magnesium perchlorate (Mg(ClO₄)₂) (space group P2₁/c, No. 14) by DFT-HSE06 => electronic contribution to the dielectric constant 2.27, RI 1.51, birefringence Δn 0.006, reflectivity below the band gap 0.041, optical polarizability 10.0 Å³ per formula unit
SrIrO₄ (space group Pbcm, No. 57) by DFT-HSE06 => electronic contribution to the dielectric constant 8.97, RI 2.99, birefringence Δn 0.637, reflectivity below the band gap 0.249, optical polarizability 13.1 Å³ per formula unit
Ca₂MgP₂ (space group Cmc2₁, No. 36) by DFT-r2SCAN => electronic contribution to the dielectric constant 7.12, vibrational part of the static dielectric constant 7.42, RI 2.67, birefringence Δn 0.018, reflectivity below the band gap 0.207, optical polarizability 18.9 Å³ per formula unit
sarcopside-type cobalt phosphate by r2SCAN+U and HSE06 => electronic contribution to the dielectric constant 3.08, vibrational part of the static dielectric constant 4.00, RI 1.75, birefringence Δn 0.086, reflectivity below the band gap 0.075, optical polarizability 14.2 Å³ per formula unit
SrMoSiO5 (space group C2/c) by DFT-HSE06 => electronic contribution to the dielectric constant 6.48, RI 2.54, birefringence Δn 1.628, reflectivity below the band gap 0.190, optical polarizability 15.8 Å³ per formula unit
Ba₄InIrO₈ (space group Cmmm, No. 65) by DFT-HSE06 => electronic contribution to the dielectric constant 4.42, RI 2.10, birefringence Δn 0.020, reflectivity below the band gap 0.126, optical polarizability 29.2 Å³ per formula unit
Y₂CuO₄ (space group Cmce, No. 64) by DFT-HSE06 => electronic contribution to the dielectric constant 4.46, RI 2.11, birefringence Δn 0.261, reflectivity below the band gap 0.128, optical polarizability 11.2 Å³ per formula unit
LaGaOS₂ (space group Pbcm, No. 57) by DFT-HSE06 => electronic contribution to the dielectric constant 5.92, RI 2.43, birefringence Δn 0.138, reflectivity below the band gap 0.174, optical polarizability 13.8 Å³ per formula unit